Simulation summary

| crystal | space group | system | functional | remark | result |
|---|---|---|---|---|---|
| NaAg2CuTe2 | R3m, no. 160 | - | r2SCAN | - | incompressibility 35 GPa |
| KV3O7 | C2/m, no. 12 | - | r2SCAN | the magnetic order is undecided | maximum local magnetic moment 0.65 Bohr magnetons; μ_0M_s 0.16 T; E(lowest non-FM order) − E(FM) 0.0 meV per magnetic atom |
| Co4SnSb12 | Im-3, no. 204 | - | r2SCAN | - | calculated band gap Eg 0.00 eV |
| Ba4AsBr5 | Immm, no. 71 | - | r²SCAN+rVV10 | - | V/N 39.6 Å³ per atom |
| MnOCl | P21/m | - | r²SCAN+rVV10 | - | incompressibility 40 GPa |
| monoclinic ZrO2 | P21/c | interstitial Be | r2SCAN | - | Be binding energy (one added atom) -2.32 eV; V(host + one Be atom) − V(host) 3.3 Å3; change in total magnetic moment of the cell on adding one Be atom 0.00 Bohr magnetons |
| La3YO | Pm-3m | - | r²SCAN+rVV10 | - | magnetic moment per atom 0.00 μ_B/atom |
| CdRuTe4 | P2/m, no. 10 | - | r2SCAN | - | elastic shear modulus 18 GPa; Young's modulus E 47 GPa |